Computed values

formula  symmetry  functional  remark  highest zone-center phonon [cm⁻¹]
monoclinic SnSiO₄  Pc  MACE-MPA-0+D3(BJ) (machine-learned potential)  without LO-TO splitting  978